Simulation summary

## reaction TiF$_{4}$(g) + 8 SiH$_{3}$Cl(g) → TiSi$_{2}$(s) + 4 SiCl$_{2}$(g) + 2 SiF$_{2}$(g) + 12 H$_{2}$(g), per TiF$_{4}$ consumed
optB88-vdW//rev-vdW-DF2 results
remark: this method missed its lab check, putting depositions too far uphill
electronic reaction energy: 7.19 eV
reaction free energy with each gas at 1 bar (200 °C): 1.34 eV
reaction free energy with each gas at 1 bar (300 °C): 0.26 eV
reaction free energy with each gas at 1 bar (400 °C): -0.84 eV

## formation of solid ruthenium from RuO$_{4}$(g) and 4 CO(g) with release of 4 CO$_{2}$(g)
rev-vdW-DF2 results
remark: this method missed its lab check, putting depositions too far uphill
electronic reaction energy: -9.48 eV
reaction free energy with each gas at 1 bar (200 °C): -8.21 eV
reaction free energy with each gas at 1 bar (300 °C): -8.00 eV
reaction free energy with each gas at 1 bar (400 °C): -7.79 eV

## reaction 2 Co(iPr-dad)2(g) + 9 AlH3(N(CH3)3)(g) → Co2Al9(s) + 9 N(CH3)3(g) + 12 C2H4(g) + 8 HCN(g) + 35/2 H2(g), iPr-dad: 1,4-diisopropyl-1,4-diazabutadiene
RPBE//rev-vdW-DF2 results
remark: this method missed its lab check, putting depositions too far uphill
electronic reaction energy: 10.20 eV
reaction free energy with each gas at 1 bar (200 °C): -17.00 eV
reaction free energy with each gas at 1 bar (300 °C): -22.02 eV
reaction free energy with each gas at 1 bar (400 °C): -27.04 eV

## reaction IrCp(CO)2(g) + 1/2 HCHO(g) → Ir(s) + CpH(g) + 5/2 CO(g)
RPBE//rev-vdW-DF2 results
remark: this method missed its lab check, putting depositions too far uphill
electronic reaction energy: 1.41 eV
reaction free energy with each gas at 1 bar (200 °C): -0.10 eV
reaction free energy with each gas at 1 bar (300 °C): -0.38 eV
reaction free energy with each gas at 1 bar (400 °C): -0.67 eV

## reaction 2 Ni(Me-amd)2(g) + SiH3Cl(g) → Ni2Si(s) + 3 HMe-amd(g) + CH3NCCH2(g) + HCN(g) + H2(g) + HCl(g), HMe-amd: N,N'-dimethylacetamidine, Me-amd: N,N'-dimethylacetamidinate
RPBE//rev-vdW-DF2 results
remark: this method missed its lab check, putting depositions too far uphill
electronic reaction energy: -0.52 eV
reaction free energy with each gas at 1 bar (200 °C): -3.51 eV
reaction free energy with each gas at 1 bar (300 °C): -4.09 eV
reaction free energy with each gas at 1 bar (400 °C): -4.67 eV

## reaction Sc(Me-amd)3(g) + 3 Al(C2H5)3(g) → Al3Sc(s) + 3 CH3CHNCH3(g) + 9 C2H4(g) + 3 HCN(g) + 6 H2(g), Me-amd: N,N'-dimethylacetamidinate
r2SCAN+rVV10//rev-vdW-DF2 results
remark: this method missed its lab check, putting depositions too far uphill
electronic reaction energy: 17.81 eV
reaction free energy with each gas at 1 bar (200 °C): 4.91 eV
reaction free energy with each gas at 1 bar (300 °C): 2.64 eV
reaction free energy with each gas at 1 bar (400 °C): 0.39 eV

## the reaction RhF6(g) + 3 CH3CH(CH3)OH(g) → Rh(s) + 3 CH3C(CH3)O(g) + 6 HF(g)
RPBE//rev-vdW-DF2 results
remark: this method missed its lab check, putting depositions too far uphill
electronic reaction energy: -5.59 eV
reaction free energy with each gas at 1 bar (200 °C): -9.61 eV
reaction free energy with each gas at 1 bar (300 °C): -10.38 eV
reaction free energy with each gas at 1 bar (400 °C): -11.14 eV

## reaction Ni(tmeda)Cl2(g) + Si3H8(g) → NiSi2(s) + tmeda(g) + SiCl2(g) + 4 H2(g), tmeda: tetramethylethylenediamine
RPBE//rev-vdW-DF2 results
remark: this method missed its lab check, putting depositions too far uphill
electronic reaction energy: -0.92 eV
reaction free energy with each gas at 1 bar (200 °C): -3.53 eV
reaction free energy with each gas at 1 bar (300 °C): -4.00 eV
reaction free energy with each gas at 1 bar (400 °C): -4.48 eV

## reaction IrH(CO)4(g) → Ir(s) + 7/4 C(s) + 2 CO2(g) + 1/4 CH4(g)
r2SCAN+rVV10//rev-vdW-DF2 results
remark: this method missed its lab check, putting depositions too far uphill
electronic reaction energy: -2.81 eV
reaction free energy with each gas at 1 bar (200 °C): -3.07 eV
reaction free energy with each gas at 1 bar (300 °C): -3.14 eV
reaction free energy with each gas at 1 bar (400 °C): -3.21 eV

## reaction TiBr4(g) + 13/2 [Al(CH3)2Cl]2(g) + 13/2 H2(g) → Al3Ti(s) + 26/3 Al(CH3)3(g) + 4/3 AlBr3(g) + 13 HCl(g)
r2SCAN+rVV10//rev-vdW-DF2 results
remark: this method missed its lab check, putting depositions too far uphill
electronic reaction energy: 24.55 eV
reaction free energy with each gas at 1 bar (200 °C): 16.95 eV
reaction free energy with each gas at 1 bar (300 °C): 15.46 eV
reaction free energy with each gas at 1 bar (400 °C): 14.01 eV

## reaction Mo(N(CH3)2)4(g) + 8 O2(g) → Mo(s) + 8 CO2(g) + 12 H2(g) + 2 N2(g)
rev-vdW-DF2 results
remark: this method missed its lab check, putting depositions too far uphill
electronic reaction energy: -28.77 eV
reaction free energy with each gas at 1 bar (200 °C): -38.43 eV
reaction free energy with each gas at 1 bar (300 °C): -39.98 eV
reaction free energy with each gas at 1 bar (400 °C): -41.57 eV

## reaction Co(acac)2(g) + 3 SiH2Cl2(g) → CoSi2(s) + CH3CHCHC(CH3)O(g) + CH3CCH(g) + SiCl2(g) + HCHO(g) + CO(g) + 4 HCl(g) + H2O(g), acac: acetylacetonate
RPBE//rev-vdW-DF2 results
remark: this method missed its lab check, putting depositions too far uphill
electronic reaction energy: 5.90 eV
reaction free energy with each gas at 1 bar (200 °C): 1.23 eV
reaction free energy with each gas at 1 bar (300 °C): 0.33 eV
reaction free energy with each gas at 1 bar (400 °C): -0.57 eV